{"compound": "the gas-phase protolysis Co(EtCp)2 + CH3OH → Co(CH3O)(EtCp) + EtCpH", "system": "EtCpH: 1-ethylcyclopentadiene", "method": "r²SCAN-D4//ωB97X-D3(BJ)", "remark": "the same calculation in ωB97M-V missed its lab check on activation energies; the saddle lies below the separated products; part of the path wasn't followed, so the barrier may be higher", "activation enthalpy at 298 K (from separated reactants, doublet path) [kJ/mol]": 72.7}
{"compound": "gas-phase oxidative addition IrCp + H2O → IrHCp(OH)", "method": "CCSD(T)//ωB97X-D3(BJ)", "remark": "the same calculation in ωB97M-V missed its lab check on activation energies; strong spin-orbit coupling is left out; its basis overbinds saddles with such heavy atoms, so the barrier is probably too low", "activation enthalpy at 298 K (from separated reactants, triplet path) [kJ/mol]": -40.3}
{"compound": "the gas-phase protolysis AlH(CH3)2 + (CH3)3CNH2 → AlH((CH3)3CNH)(CH3) + CH4", "method": "ωB97M-V//ωB97X-D3(BJ)", "remark": "this method missed its lab check on activation energies", "activation enthalpy at 298 K (from separated reactants, singlet path) [kJ/mol]": 12.6}
{"compound": "bimolecular gas-phase exchange SiH2I2 + Al(C2H5)3 → SiH2ICH2CH3 + Al(C2H5)2I", "method": "PW6B95-D3(BJ)//ωB97X-D3(BJ)", "remark": "not checked against measurements", "activation enthalpy at 298 K (from separated reactants, singlet path) [kJ/mol]": 32.4}
{"compound": "bimolecular gas-phase exchange SiH2ClCH3 + AlH3 → SiH3Cl + AlH2(CH3)", "method": "PW6B95-D3(BJ)//ωB97X-D3(BJ)", "remark": "not checked against measurements", "activation enthalpy at 298 K (from separated reactants, singlet path) [kJ/mol]": 66.3}
{"compound": "protonolysis reaction WO2(CH3O)Cl(g) + CH3OH(g) → WO2(CH3O)2(g) + HCl(g)", "method": "PBE0-D3(BJ)//ωB97X-D3(BJ)", "remark": "the same calculation in ωB97M-V missed its lab check on activation energies", "activation enthalpy at 298 K (from separated reactants, singlet path) [kJ/mol]": 15.0}
{"compound": "gas-phase abstraction Ir(EtCp)(CO)2 + H → Ir(cyclo[C(CH2CH2)CHCHCHCH])(CO)2 + H2", "method": "ωB97M-V//ωB97X-D3(BJ)", "remark": "this method missed its lab check on activation energies", "activation enthalpy at 298 K (from separated reactants, doublet path) [kJ/mol]": 37.3}
{"compound": "the gas-phase protolysis SiH(N(CH3)2)(NH2)2 + NH3 → Si(N(CH3)2)(NH2)3 + H2", "method": "PBE0-D3(BJ)//ωB97X-D3(BJ)", "remark": "the same calculation in ωB97M-V missed its lab check on activation energies", "activation enthalpy at 298 K (from separated reactants, singlet path) [kJ/mol]": 129.7}
{"compound": "gas-phase silylation Cu(P(CH3)3)(acac) + Si2H6 → Cu(P(CH3)3)(SiH3) + SiH3OC(CH3)(CHC(CH3)(O))", "system": "acac: acetylacetonate", "method": "r²SCAN-D4//ωB97X-D3(BJ)", "remark": "not checked against measurements", "activation enthalpy at 298 K (from separated reactants, singlet path) [kJ/mol]": 61.2}
{"compound": "protonolysis reaction WOF4(g) + PH3(g) → WO(PH2)F3(g) + HF(g)", "method": "PBE0-D3(BJ)//ωB97X-D3(BJ)", "remark": "the same calculation in ωB97M-V missed its lab check on activation energies", "activation enthalpy at 298 K (from separated reactants, singlet path) [kJ/mol]": 100.4}
{"compound": "the gas-phase protolysis ZrF4 + HN(CH3)2 → Zr(N(CH3)2)F3 + HF", "method": "CCSD(T)//ωB97X-D3(BJ)", "remark": "the same calculation in ωB97M-V missed its lab check on activation energies; the saddle lies below the separated products; its basis overbinds saddles with such heavy atoms, so the barrier is probably too low", "activation enthalpy at 298 K (from separated reactants, singlet path) [kJ/mol]": 66.9}
{"compound": "gas-phase silylation NbH3Cp2 + SiH4 → NbH2(SiH3)Cp2 + H2", "method": "r²SCAN-D4//ωB97X-D3(BJ)", "remark": "not checked against measurements; a lower saddle may exist", "activation enthalpy at 298 K (from separated reactants, singlet path) [kJ/mol]": 196.7}
{"compound": "gas-phase reaction of the precursor Ir(hfac)(CO)2 with the co-reactant SiH4, giving IrH(SiH3)(hfac)(CO)2 by oxidative addition", "system": "hfac: hexafluoroacetylacetonate", "method": "PBE0-D3(BJ)//ωB97X-D3(BJ)", "remark": "the same calculation in ωB97M-V missed its lab check on activation energies", "activation enthalpy at 298 K (from separated reactants, singlet path) [kJ/mol]": 45.0}
{"compound": "the gas-phase protolysis GeH3NH2 + NH3 → GeH2(NH2)2 + H2", "method": "ωB97M-V//ωB97X-D3(BJ)", "remark": "this method missed its lab check on activation energies", "activation enthalpy at 298 K (from separated reactants, singlet path) [kJ/mol]": 177.4}
{"compound": "protonolysis reaction SiH2Cl2(g) + CH3SH(g) → SiHCl2SCH3(g) + H2(g)", "method": "PW6B95-D3(BJ)//ωB97X-D3(BJ)", "remark": "the same calculation in ωB97M-V missed its lab check on activation energies", "activation enthalpy at 298 K (from separated reactants, singlet path) [kJ/mol]": 164.8}
{"compound": "gas-phase oxidative addition Ir(acac)(cod) + CH4 → IrH(acac)(CH3)(cod)", "system": "acac: acetylacetonate, cod: 1,5-cyclooctadiene", "method": "ωB97M-V//ωB97X-D3(BJ)", "remark": "this method missed its lab check on activation energies", "activation enthalpy at 298 K (from separated reactants, singlet path) [kJ/mol]": 126.4}
{"compound": "gas-phase reaction WH2Cp2 + TiCl4 → WHCp2Cl + TiHCl3", "method": "ωB97M-V//ωB97X-D3(BJ)", "remark": "not checked against measurements; the saddle lies below the separated products", "activation enthalpy at 298 K (from separated reactants, singlet path) [kJ/mol]": 85.0}
{"compound": "gas-phase abstraction Ir(acac)(cod) + CH3 → Ir(CH3C(O)CHC(CH2)O)(cod) + CH4", "system": "acac: acetylacetonate, cod: 1,5-cyclooctadiene", "method": "PW6B95-D3(BJ)//ωB97X-D3(BJ)", "remark": "the same calculation in ωB97M-V missed its lab check on activation energies", "activation enthalpy at 298 K (from separated reactants, doublet path) [kJ/mol]": 27.9}
{"compound": "the gas-phase abstraction Ru(cymene)(tmm) + CH3 → Ru(cyclo[C(CH(CH3)2)CHCHC(CH2)CHCH])(tmm) + CH4", "system": "cymene: p-cymene, tmm: trimethylenemethane", "method": "r²SCAN-D4//ωB97X-D3(BJ)", "remark": "the same calculation in ωB97M-V missed its lab check on activation energies", "activation enthalpy at 298 K (from separated reactants, doublet path) [kJ/mol]": 31.1}
{"compound": "gas-phase abstraction Rh(EtCp)(chd) + OH → Rh(cyclo[C(CH2CH2)CHCHCHCH])(chd) + H2O", "system": "chd: 1,3-cyclohexadiene", "method": "PW6B95-D3(BJ)//ωB97X-D3(BJ)", "remark": "the same calculation in ωB97M-V missed its lab check on activation energies", "activation enthalpy at 298 K (from separated reactants, doublet path) [kJ/mol]": -19.4}
{"compound": "the gas-phase reaction HfCpCl3 + Si(NH2)(OSiH3)3 → Hf(NHSi(OSiH3)3)CpCl2 + HCl", "system": "second reactant: a molecular model of an amino group on oxide; surface modeled: silicon oxynitride", "method": "r²SCAN-D4//ωB97X-D3(BJ)", "remark": "not checked against measurements; the saddle lies below the separated products; another of the model's groups binds in the highest saddle, which may lie too low", "activation enthalpy at 298 K (from separated reactants, singlet path) [kJ/mol]": 33.1}
{"compound": "MoI4 + CH3OH → MoH(CH3O)I4 (gas phase, oxidative addition)", "method": "PBE0-D3(BJ)//ωB97X-D3(BJ)", "remark": "the same calculation in ωB97M-V missed its lab check on activation energies; spin-contaminated", "activation enthalpy at 298 K (from separated reactants, singlet path) [kJ/mol]": 174.8}
{"compound": "protonolysis reaction ReCl5(g) + H2O2(g) → Re(OOH)Cl4(g) + HCl(g)", "method": "ωB97M-V//ωB97X-D3(BJ)", "remark": "this method missed its lab check on activation energies; strong spin-orbit coupling is left out", "activation enthalpy at 298 K (from separated reactants, triplet path) [kJ/mol]": 12.4}
{"compound": "the gas-phase protolysis MoOCl3F + HF → MoOCl2F2 + HCl", "method": "PW6B95-D3(BJ)//ωB97X-D3(BJ)", "remark": "the same calculation in ωB97M-V missed its lab check on activation energies", "activation enthalpy at 298 K (from separated reactants, singlet path) [kJ/mol]": 28.1}
{"compound": "gas-phase protolysis Ni(CH2CHCH2)Cp + CH3CH2OH → Ni(CH2CHCH2)(CH3CH2O) + CpH", "method": "PBE0-D3(BJ)//ωB97X-D3(BJ)", "remark": "the same calculation in ωB97M-V missed its lab check on activation energies; the saddle lies below the separated products", "activation enthalpy at 298 K (from separated reactants, singlet path) [kJ/mol]": 72.8}
{"compound": "gas-phase abstraction Cu(dmap)2 + OH → Cu(CH3N(CH3)CHCH(CH3)O)(dmap) + H2O", "system": "dmap: 1-dimethylamino-2-propoxide", "method": "r²SCAN-D4//ωB97X-D3(BJ)", "remark": "the same calculation in ωB97M-V missed its lab check on activation energies; spin-contaminated", "activation enthalpy at 298 K (from separated reactants, singlet path) [kJ/mol]": -53.3}
{"compound": "protonolysis reaction GeCl4(g) + H2O2(g) → GeCl3OOH(g) + HCl(g)", "method": "PW6B95-D3(BJ)//ωB97X-D3(BJ)", "remark": "the same calculation in ωB97M-V missed its lab check on activation energies", "activation enthalpy at 298 K (from separated reactants, singlet path) [kJ/mol]": 94.3}
{"compound": "oxidative addition reaction [Cu(acac)] + Si2H6 → [Cu(SiH3)2(acac)] in the gas phase", "system": "acac: acetylacetonate", "method": "PW6B95-D3(BJ)//ωB97X-D3(BJ)", "remark": "the same calculation in ωB97M-V missed its lab check on activation energies", "activation enthalpy at 298 K (from separated reactants, singlet path) [kJ/mol]": -81.3}
{"compound": "gas-phase abstraction reaction of RhH(CO)4 with NH2 to give Rh(CO)4 and NH3", "method": "PW6B95-D3(BJ)//ωB97X-D3(BJ)", "remark": "the same calculation in ωB97M-V missed its lab check on activation energies", "activation enthalpy at 298 K (from separated reactants, doublet path) [kJ/mol]": -4.7}
{"compound": "gas-phase ligand exchange PtH2(CH3)Cp + SiH4 → PtH3Cp + SiH3CH3", "method": "r²SCAN-D4//ωB97X-D3(BJ)", "remark": "not checked against measurements; part of the path wasn't followed, so the barrier may be higher; a far lower saddle may exist", "activation enthalpy at 298 K (from separated reactants, singlet path) [kJ/mol]": 155.2}
{"compound": "gas-phase ligand exchange Co(acac)2 + SiH(CH3)3 → CoH(acac) + Si(CH3)3(OC(CH3)(CHC(CH3)(O)))", "system": "acac: acetylacetonate", "method": "PW6B95-D3(BJ)//ωB97X-D3(BJ)", "remark": "not checked against measurements; the saddle lies below the separated products", "activation enthalpy at 298 K (from separated reactants, quartet path) [kJ/mol]": 85.8}
{"compound": "gas-phase elimination of N,N'-dimethylacetamidine from Rh(Me-amd)(CO)2 + CH3SH, forming Rh(CH3S)(CO)2", "system": "HMe-amd: N,N'-dimethylacetamidine, Me-amd: N,N'-dimethylacetamidinate", "method": "ωB97M-V//ωB97X-D3(BJ)", "remark": "this method missed its lab check on activation energies; the saddle lies below the separated products", "activation enthalpy at 298 K (from separated reactants, singlet path) [kJ/mol]": 17.5}